Calculated properties

Hf2TiMoO8 in C2/m
functional: PBEsol+DMFT
largest local d moment surviving at long times in the paramagnet: 1.802 μ_B
largest equal-time local magnetic moment of any d shell: 2.152 μ_B

Sn2NbTe4 (tin niobium telluride) in No. 12, using the Ti2NbTe4 cell parameters
functional: PBEsol+DMFT
largest local d moment surviving at long times in the paramagnet: 0.439 μ_B
largest equal-time local magnetic moment of any d shell: 1.847 μ_B
quasiparticle mass enhancement factor m*/mb: 1.197

FeCo2Ni in I-4m2, +0.8% biaxial strain in the (001) plane
functional: PBEsol+DMFT
largest local d moment surviving at long times in the paramagnet: 1.992 μ_B
largest equal-time local magnetic moment of any d shell: 2.459 μ_B

intermetallic Fe4PtPdNi2 in No. 65, at a pressure of 2.5 GPa
functional: PBEsol+DMFT
largest local d moment surviving at long times in the paramagnet: 2.343 μ_B
largest equal-time local magnetic moment of any d shell: 2.654 μ_B